Simulation summary

Formula & Space group & Case & Theory & Remark & Surface energy [J/m²] \\
\hline
monoclinic In$_{2}$AlPAs$_{2}$ & No. 8 & (010) slab, film 6.2 angstroms in thickness & RPBE & doubtful: it includes the strain energy of another functional's geometry & 0.50 \\
α-B & - & (0001) slab, film 4.2 angstroms in thickness & PBE & doubtful: it includes the strain energy of another functional's geometry & 3.42 \\